Formula	Symmetry	Theory	Remark	Formation energy [eV per atom]
Au3Ag4In5	Cm	SCAN	doubtful: it includes the strain energy of another functional's geometry	-0.11
W$_{2}$Mo$_{2}$TaY	Imm2	DFT-PBE	-	0.10
Pd$_{2}$BaPAs	P4/mmm	revPBE	doubtful: it includes the strain energy of another functional's geometry	-0.77
In2V2O3S3	C2	DFT (LDA)	doubtful: it includes the strain energy of another functional's geometry	-1.46